Calculated properties

Within DFT-r2SCAN, calcium on the gallium site paired with hafnium on the gallium site in β-gallium sesquioxide (C2/m, #12) (Ga site (6 × O, 1.94–2.07 Å), q = 0) is found to have a Bader charge of O (mean over 3 atoms 3.6 Å from the defect's centre) of -1.31 e, a Bader charge of Ga (one atom 4.1 Å from the defect's centre) of 2.00 e, a Bader charge of Ga (one atom 4.2 Å from the defect's centre) of 2.00 e, a Bader charge of Ga (one atom 4.6 Å from the defect's centre) of 2.00 e and a Bader charge of Ga (one atom 4.7 Å from the defect's centre) of 2.00 e.
A surface O atom (bonded to Si, and to Sb of the adsorbate; 0.3 Å below the adsorbate-free surface's top heavy atom) beside the adsorbed product of the step O-Sb(OEt)2* + H2O → O-Sb(OH)(OEt)* + EtOH (earlier: Sb(OEt)3 binds at O-H and loses OEt as EtOH) on α-cristobalite SiO2(101) with 4.9 single silanols per nm² (coverage 0.61 per nm²) was studied in r2SCAN on r2SCAN+rVV10 geometries (remark: the product may have lower forms), where its Bader charge of O (ground state) equals -1.48 e.